{"compound": "rhombohedral tricalcium silicate", "space_group": "R3m, no. 160", "method": "HSE06", "computed smallest direct gap [eV]": 4.83}
{"compound": "BrLuO3Ti", "space_group": "C2/m, no. 12", "method": "r2SCAN", "computed smallest direct gap [eV]": 3.12}
{"compound": "O6Rb2TeTi", "space_group": "R3, no. 146", "method": "HSE06", "computed smallest direct gap [eV]": 4.00, "computed SOC-corrected band gap [eV]": 4.00, "ρ [g/cm3]": 4.59, "formation energy with respect to competing phases [meV atom⁻¹]": 16}
{"compound": "cesium thorium telluride Cs2ThTe3", "space_group": "C2/m, no. 12", "method": "HSE06", "computed smallest direct gap [eV]": 2.79}